We ran r2SCAN meta-GGA on Nd3PuN4 [P2/c] and found that its net non-4f magnetic moment is 0.00 μB per formula unit.